a free-standing (001) film of 6 cation layers cut from tetragonal (P42/nmc) Hf0.5Zr0.5O2, indexed on a 3.6 × 3.6 × 5.2 Å cell, Hf and Zr in alternate planes, with 2 H2O taken up on each face per 26 Å² cell | r²SCAN+rVV10 (remark: not checked against measurements; it may have no barrier to the lower form; only metastable) | surface stress along the cell's 5.06 Å edge (positive if tensile): -2.63 N/m | surface stress perpendicular to the cell's 5.06 Å edge (positive if tensile): 0.48 N/m | magnitude of the shear surface stress along the cell's 5.06 Å edge: 1.49 N/m